Computed values

[r2SCAN+rVV10] vacuum-separated ZrO2 (111) slab containing 8 cation planes and constructed from the non-centrosymmetric orthorhombic structure (space group Pca2_1), polar c axis, 46 Å² surface cell with 4 H2O adsorbed per face and 1 H⁺ moved from the P+ face to the P− face (remark: not checked against measurements; some molecules are loosely bound and turn easily; sensitive to the arrangement of H; the k-mesh can miss a band edge): E_vac − E_CBM(bulk) at the positive polar face = 1.92 eV, electron affinity from the bulk CBM at the negative polar surface = 0.96 eV
[one-shot HSE06 on r2SCAN+rVV10 orbitals and geometries] vacuum-separated Hf0.5Zr0.5O2 (101) slab containing 5 cation planes and constructed from the tetragonal structure (space group P42/nmc), indexed with a = 3.6 Å, b = 3.6 Å, c = 5.2 Å, Hf and Zr on alternating planes, each surface with 2 NH in place of O per 45 Å² (remark: not checked against measurements; sensitive to the arrangement of H; the k-mesh can miss a band edge): electron affinity Eea of the termination with the higher vacuum energy, using the bulk conduction band edge = 1.38 eV, bulk-referenced electron affinity (lower-vacuum-level side) = 1.34 eV